amorphous In-Ga-Zn-O (In:Ga:Zn = 2:1:1), In atom (bonded to 6 O at 2.09 to 2.34 Å), defect-free, melt-quenched sample 3 by DFT-r2SCAN (remark: such values missed their lab check, which had only other elements; a learned potential made the glass) => quadrupole coupling C_Q of ¹¹⁵In -254 MHz, field-gradient asymmetry η 0.36